- CoNiP6 in C2/m, spin-orbit: if heavy: anisotropic Eliashberg theory in r2SCAN superconducting transition temperature from anisotropic Eliashberg theory in r2SCAN, including any correction for spin-orbit coupling 3.2 K
- tetragonal Zr5Ni4P4 in I4/m, tetragonal: anisotropic Eliashberg theory in r2SCAN superconducting transition temperature from anisotropic Eliashberg theory in r2SCAN, including any correction for spin-orbit coupling 0.1 K
- trigonal PS2 in P-3m1, trigonal, spin-orbit: if heavy: anisotropic Eliashberg theory in r2SCAN superconducting transition temperature from anisotropic Eliashberg theory in r2SCAN, including any correction for spin-orbit coupling 14.2 K
- cubic BeAl3 in Pm-3m, cubic, spin-orbit: if heavy: anisotropic Eliashberg theory in r2SCAN superconducting transition temperature from anisotropic Eliashberg theory in r2SCAN, including any correction for spin-orbit coupling 5.2 K
- trigonal Ti9N8 in P-31m, trigonal, spin-orbit: if heavy: anisotropic Eliashberg theory in r2SCAN superconducting transition temperature from anisotropic Eliashberg theory in r2SCAN, including any correction for spin-orbit coupling 4.1 K
- trigonal Sc3Zr4Tc16Zn in P3m1, trigonal: anisotropic Eliashberg theory in r2SCAN superconducting transition temperature from anisotropic Eliashberg theory in r2SCAN, including any correction for spin-orbit coupling 12.5 K
- hexagonal LiAlB4 in P6/mmm, hexagonal, spin-orbit: if heavy: anisotropic Eliashberg theory in r2SCAN superconducting transition temperature from anisotropic Eliashberg theory in r2SCAN, including any correction for spin-orbit coupling 23.0 K
- trigonal ZrNb2 in P-3m1, trigonal, spin-orbit: if heavy: anisotropic Eliashberg theory in r2SCAN superconducting transition temperature from anisotropic Eliashberg theory in r2SCAN, including any correction for spin-orbit coupling 15.5 K
- cubic Sc3GaO in Pm-3m, cubic, spin-orbit: if heavy: anisotropic Eliashberg theory in r2SCAN superconducting transition temperature from anisotropic Eliashberg theory in r2SCAN, including any correction for spin-orbit coupling 0.4 K
- cubic Zr7N8 in Fm-3m, cubic, spin-orbit: if heavy: anisotropic Eliashberg theory in r2SCAN superconducting transition temperature from anisotropic Eliashberg theory in r2SCAN, including any correction for spin-orbit coupling 3.9 K
- tetragonal LaPdSi3 in I4mm, tetragonal, spin-orbit: if heavy: anisotropic Eliashberg theory in r2SCAN superconducting transition temperature from anisotropic Eliashberg theory in r2SCAN, including any correction for spin-orbit coupling 0.6 K
- rhombohedral Mg3B4O in R-3m, rhombohedral, spin-orbit: if heavy: anisotropic Eliashberg theory in r2SCAN superconducting transition temperature from anisotropic Eliashberg theory in r2SCAN, including any correction for spin-orbit coupling 35.8 K
- V4C3 in Cmmm, spin-orbit: if heavy: anisotropic Eliashberg theory in r2SCAN superconducting transition temperature from anisotropic Eliashberg theory in r2SCAN, including any correction for spin-orbit coupling 3.1 K
- hexagonal Li2CoSi3 in P63/mmc, hexagonal, spin-orbit: if heavy: anisotropic Eliashberg theory in r2SCAN superconducting transition temperature from anisotropic Eliashberg theory in r2SCAN, including any correction for spin-orbit coupling 0.5 K
- trigonal Al3Ti4N7 in P3m1, trigonal, spin-orbit: if heavy: anisotropic Eliashberg theory in r2SCAN superconducting transition temperature from anisotropic Eliashberg theory in r2SCAN, including any correction for spin-orbit coupling 19.6 K
- orthorhombic LaMg4Pd in Pmma, orthorhombic: anisotropic Eliashberg theory in r2SCAN superconducting transition temperature from anisotropic Eliashberg theory in r2SCAN, including any correction for spin-orbit coupling 0.6 K
- TiNb3V7Mo in P3m1: anisotropic Eliashberg theory in r2SCAN superconducting transition temperature from anisotropic Eliashberg theory in r2SCAN, including any correction for spin-orbit coupling 0.6 K
- NaSc2O3 in P-3m1, spin-orbit: if heavy: anisotropic Eliashberg theory in r2SCAN superconducting transition temperature from anisotropic Eliashberg theory in r2SCAN, including any correction for spin-orbit coupling 13.2 K
- calcium-intercalated graphite (CaC6): anisotropic Eliashberg theory in r2SCAN superconducting transition temperature from anisotropic Eliashberg theory in r2SCAN, including any correction for spin-orbit coupling 15.3 K
- trigonal Na5B6C6 in P-31m, trigonal, spin-orbit: if heavy: anisotropic Eliashberg theory in r2SCAN superconducting transition temperature from anisotropic Eliashberg theory in r2SCAN, including any correction for spin-orbit coupling 77.3 K
- hexagonal Y4InN3 in P63/mmc, hexagonal, spin-orbit: if heavy: anisotropic Eliashberg theory in r2SCAN superconducting transition temperature from anisotropic Eliashberg theory in r2SCAN, including any correction for spin-orbit coupling 2.4 K
- tetragonal ScNb4C4N in P4/nmm, tetragonal: anisotropic Eliashberg theory in r2SCAN superconducting transition temperature from anisotropic Eliashberg theory in r2SCAN, including any correction for spin-orbit coupling 11.1 K
- cubic Sc8CO7 in Fm-3m, cubic, spin-orbit: if heavy: anisotropic Eliashberg theory in r2SCAN superconducting transition temperature from anisotropic Eliashberg theory in r2SCAN, including any correction for spin-orbit coupling 6.2 K
- orthorhombic Ca4ZnSi7 in Fmm2, orthorhombic: anisotropic Eliashberg theory in r2SCAN superconducting transition temperature from anisotropic Eliashberg theory in r2SCAN, including any correction for spin-orbit coupling 9.0 K
- LiCu2 in Fd-3m, spin-orbit: if heavy: anisotropic Eliashberg theory in r2SCAN superconducting transition temperature from anisotropic Eliashberg theory in r2SCAN, including any correction for spin-orbit coupling 0.0 K
- rock-salt AlP in Fm-3m, spin-orbit: if heavy: anisotropic Eliashberg theory in r2SCAN superconducting transition temperature from anisotropic Eliashberg theory in r2SCAN, including any correction for spin-orbit coupling 11.3 K
- rhombohedral ScZrNb3C3N2 in R3m, rhombohedral, spin-orbit: if heavy: anisotropic Eliashberg theory in r2SCAN superconducting transition temperature from anisotropic Eliashberg theory in r2SCAN, including any correction for spin-orbit coupling 15.7 K
- ScZr3N3 in Cm, spin-orbit: if heavy: anisotropic Eliashberg theory in r2SCAN superconducting transition temperature from anisotropic Eliashberg theory in r2SCAN, including any correction for spin-orbit coupling 0.1 K
- monoclinic YMg3Rh in P21/m, monoclinic: anisotropic Eliashberg theory in r2SCAN superconducting transition temperature from anisotropic Eliashberg theory in r2SCAN, including any correction for spin-orbit coupling 0.0 K
- tetragonal Cu5AgBe3Al in P4mm, tetragonal, spin-orbit: if heavy: anisotropic Eliashberg theory in r2SCAN superconducting transition temperature from anisotropic Eliashberg theory in r2SCAN, including any correction for spin-orbit coupling 0.0 K
- rhombohedral Be in R-3m, rhombohedral, spin-orbit: if heavy: anisotropic Eliashberg theory in r2SCAN superconducting transition temperature from anisotropic Eliashberg theory in r2SCAN, including any correction for spin-orbit coupling 0.0 K
- tetragonal BaSi2 in I41/amd, tetragonal, spin-orbit: if heavy: anisotropic Eliashberg theory in r2SCAN superconducting transition temperature from anisotropic Eliashberg theory in r2SCAN, including any correction for spin-orbit coupling 0.9 K